Calculated properties

Compound & Space group & Case & Method & Remark & Log10 of the vacancies per host atom needed to trap half of the N (100 °C) & Log10 of the vacancies per host atom needed to trap half of the N (400 °C) & Log10 of the vacancies per host atom needed to trap half of the N (800 °C) \\
\hline
orthorhombic titanium disilicide & Cmcm & V_Si–N complex, energetically most favorable Si site & PBEsol on rescaled r2SCAN geometries & not checked against measurements & -8.8 & -5.1 & -3.4 \\